## 2H-molybdenum(IV) telluride, +2% axial strain along [11-20] at fixed cross-section
rev-vdW-DF2 results
energy relative to the unstrained cell: 3.584 meV/atom
uniaxial stress, positive in tension: 2.259 GPa

## GeS2 [I-42d], +2.4% biaxial strain in the (110) plane, other dimensions held
DFT (r2SCAN) results
energy relative to the unstrained cell: 5.316 meV/atom
mean in-plane stress, positive in tension: 1.393 GPa

## Ca2SnF8 [No. 12], applied [010]–[001] shear of +2.25%
vdW-DF results
energy relative to the unstrained cell: 0.256 meV/atom
shear stress: 0.241 GPa

## ordered Rb2S0.5Se0.5 [No. 123], ε_biax = +1% in the (001) plane
vdW-DF-cx results
energy relative to the unstrained cell: 0.852 meV/atom
mean in-plane stress, positive in tension: 0.329 GPa

## Al2BP3 [No. 156], ε_biax = -0.5% in the (0001) plane
DFT (r2SCAN) results
energy relative to the unstrained cell: 0.609 meV/atom
mean in-plane stress, positive in tension: -1.062 GPa

## ordered SnS0.25Se0.75 [No. 166], -2.4% uniaxial deformation along [1-100]
DFT (r2SCAN) results
energy relative to the unstrained cell: 2.979 meV/atom
uniaxial stress, positive in tension: -1.467 GPa

## HgBe4S5 [I-4m2], -3% uniaxial strain along [110], other dimensions held
DFT-PBEsol results
energy relative to the unstrained cell: 6.018 meV/atom
uniaxial stress, positive in tension: -4.061 GPa

## cubic cadmium monosulfide [No. 216], +0.8% uniaxial deformation along [111]
DFT-PBEsol results
energy relative to the unstrained cell: 0.343 meV/atom
uniaxial stress, positive in tension: 0.559 GPa

## La4S2TeSeH4 [No. 12], ε_biax = +1.5% in the (010) plane
SevenNet-0 (machine-learned potential) results
energy relative to the unstrained cell: 3.275 meV/atom
mean in-plane stress, positive in tension: 1.769 GPa

## Cu3PS4 (copper(I) tetrathiophosphate) [No. 31], ε_biax = -0.5% in the (010) plane
DFT (r2SCAN) results
energy relative to the unstrained cell: 0.418 meV/atom
mean in-plane stress, positive in tension: -0.787 GPa

## AlB2N3 [Imm2], +1% biaxial strain in the (010) plane
DFT-PBEsol results
energy relative to the unstrained cell: 2.923 meV/atom
mean in-plane stress, positive in tension: 6.521 GPa

## ordered Sc0.5In0.25Al0.25N [No. 10], +2.4% uniaxial deformation along [100]
DFT-PBEsol results
energy relative to the unstrained cell: 5.951 meV/atom
uniaxial stress, positive in tension: 7.197 GPa

## InGa4P4Sb [R3m], +4.5% shear strain between [11-20] and [1-100]
PET-MAD-S 1.6 (machine-learned potential) results
energy relative to the unstrained cell: 6.078 meV/atom
shear stress: 1.896 GPa

## ordered Mg0.5Hg0.5O [No. 166], -1% uniaxial deformation along [1-100]
MACE-MPA-0 (machine-learned potential) results
energy relative to the unstrained cell: 0.496 meV/atom
uniaxial stress, positive in tension: -1.137 GPa

## AgAl4 [No. 166], +2% uniaxial deformation along [11-20]
PET-OMAD-S (machine-learned potential) results
energy relative to the unstrained cell: 1.596 meV/atom
uniaxial stress, positive in tension: 1.524 GPa

## LaInO3 [P63/mmc], -2.4% biaxial strain in the (0001) plane
DFT-PBEsol results
energy relative to the unstrained cell: 11.94 meV/atom
mean in-plane stress, positive in tension: -5.194 GPa